Calculated properties

NiK₃CsO₄ [Cm] by r²SCAN => volume 19 Å^3/atom
Hf5CN4 [I4/mmm] by r²SCAN => volume 12 Å^3/atom
Cd₂Zn₂Pd₄Pt₃NiSc₄ [Fmm2] by PBEsol => volume 16 Å^3/atom
Ge₂Si₇C [Cm] by PBEsol => volume 19 Å^3/atom
Ti₂V₂O₇ [P-1] by MACE-MPA-0 (machine-learned potential) => volume 13 Å^3/atom
W₂AgScO₈ [I-4m2] by PBEsol => volume 14 Å^3/atom
SnTiBa₂O₆ [Fm-3m] by rigid-ion Morse (force field) => volume 13 Å^3/atom
Sr4Cu3Pd [Pm] by PBEsol => volume 30 Å^3/atom
PtY₅Te₄ [I4/mmm] by r2SCAN+D3(BJ) => volume 28 Å^3/atom
Cu₄AgCa₂As₃ [P-4m2] by PBEsol => volume 17 Å^3/atom
Pt₄Mo [I4/mmm] by PET-OMAD-S (machine-learned potential) => volume 15 Å^3/atom
IrFeVTa₅ [Pmm2] by HSE06 => volume 16 Å^3/atom
Pt7Ga2Sn [I4/mmm] by r²SCAN => volume 16 Å^3/atom
SrGaAlSe4 [P4/nbm] by HSE06 => volume 27 Å^3/atom
In3GaSe4 [Cm] by r2SCAN+D3(BJ) => volume 28 Å^3/atom
Si3Ge5 [Amm2] by GFN1-xTB (tight binding) => volume 25 Å^3/atom
CuAl4 [R-3m] by PET-OMAD-S (machine-learned potential) => volume 15 Å^3/atom
NiCo₂Ti₃ [C2/c] by MACE-MPA-0 (machine-learned potential) => volume 14 Å^3/atom
Sn₂AgRh₂ [P4/mbm] by PBEsol => volume 17 Å^3/atom
AgCs₃O [P6₃/mmc] by SevenNet-l3i5+D3(BJ) (machine-learned potential) => volume 38 Å^3/atom
SrY4In5 [P4/mmm] by PBEsol => volume 27 Å^3/atom
ordered Sn₀.₅Ge₀.₅ [Pmma] by PET-OMat-S (machine-learned potential) => volume 30 Å^3/atom
Zr2AuGe2 [P4/mbm] by r²SCAN => volume 18 Å^3/atom
CaCuBi [F-43m] by PET-MAD-S 1.6 (machine-learned potential) => volume 25 Å^3/atom
SnTi₄C₂P [P-6m2] by r2SCAN+D3(BJ)-ATM => volume 14 Å^3/atom
SnPdNi₄ [P-1] by PET-OMat-S (machine-learned potential) => volume 13 Å^3/atom
Zn₂Ag₄Ca [I4/mmm] by PET-OMat-S (machine-learned potential) => volume 19 Å^3/atom
Ba₆NO₃F₂ [C2/m] by r²SCAN => volume 22 Å^3/atom
AgCaBa₄ [P4/mmm] by r²SCAN => volume 51 Å^3/atom
ordered Sr₁.₇₅Ca₀.₂₅Ni [P1] by PBEsol => volume 34 Å^3/atom
Co₂Sc₇Se₂ [Imm2] by PBEsol => volume 19 Å^3/atom
In₃ScC₂S₂ [R-3m] by PET-OMat-S (machine-learned potential) => volume 17 Å^3/atom